Ba4Te2SeS (P2/m) by r2SCAN -> fixed-lattice el-ph contribution to dE_g/dT at 300 K -0.47 meV/K, band gap ZPR at fixed lattice parameters -103 meV, electron-phonon renormalization of the band gap at 300 K (fixed lattice) -204 meV
yttrium tantalate (P2_1/c) by r2SCAN -> fixed-lattice el-ph contribution to dE_g/dT at 300 K -0.79 meV/K, band gap ZPR at fixed lattice parameters -594 meV, electron-phonon renormalization of the band gap at 300 K (fixed lattice) -724 meV